DFT results

crystal & space group & method & result \\
\hline
PaB$_{12}$ & #225 & GGA-PBEsol & mean atomic volume 8 Å³/atom \\
Cs$_{4}$NiAg$_{2}$O$_{2}$ & #131 & GGA-PBE & density ρ 4.07 g/cm^3; formation energy with respect to competing phases 89 meV per atom; E$_{coh}$ 2.68 eV/atom \\
ZrBe$_{2}$ & #131 & r2SCAN meta-GGA & heat of formation -0.1 eV/atom \\
Sr2MnOsO6 & I4/m & r2SCAN meta-GGA & mean atomic volume 12 Å³/atom \\
Co$_{3}$Fe$_{6}$Ga$_{3}$O$_{16}$ & #160 & r²SCAN+U & largest atomic magnetic moment 3.99 μ_B; μ_0M_s 0.00 T; energy advantage of parallel spin alignment over the best alternative arrangement -108 meV per magnetic atom \\
MgPt$_{2}$Ga & #123 & r2SCAN meta-GGA & heat of formation -0.8 eV/atom \\
MoNi4 & I4/m & GGA-PBE & net spin moment 0.0 μ_B/atom \\
dichlorine monoxide & #141 & r²SCAN+D4 & lattice energy 40.3 kJ mol⁻¹; E$_{latt}$ (no dispersion correction) 24.3 kJ mol⁻¹ \\
YMn2As2 & I4/mmm & r2SCAN meta-GGA & net spin moment 0.0 μ_B/atom \\
Sc5MnSi4 & C2/m & GGA-PBE & density ρ 3.58 g/cm^3; E$_{coh}$ 4.96 eV/atom; density of states at the Fermi level 0.62 per eV per atom \\
Pd$_{7}$Pt$_{2}$Pb & #65 & GGA-PBE & net spin moment 0.0 μ_B/atom \\
cesium tetraiodoferrate(III) & #62 & HSE06 hybrid DFT & E$_{g}$^HSE06 2.25 eV \\